GGA-PBEsol gives BeNaAgSiSe₄ in #82 (-2.4% [110] uniaxial strain) a calculated band gap of 1.50 eV.

HSE06 predicts that Ba2SrSO6 in Fm-3m has a calculated band gap of 5.60 eV.